Calculated properties

Compound  Case  Functional  Ge(central)–Si(leaving) bond length [angstrom]
the third intermediate in the aqueous oxidation of the Ge-Si bond of Ge(SiH3)(OH)2-SiH3 (a cluster model of SiGe) by H2O2  no further explicit waters, etchant at 1 mol/L, multistep oxidation; at this point: with the bond broken and nothing in its place  B3LYP-D4/C-PCM  5.171
the intermediate in the aqueous oxidation of the Ge-Si bond of GeH2(OH)-SiH3 (a cluster model of SiGe) by H2O2 with NH3  3 further explicit waters, etchant at 1 mol/L, its parts already together, multistep oxidation; at this point: with the bond whole  B3LYP-D4/C-PCM  2.402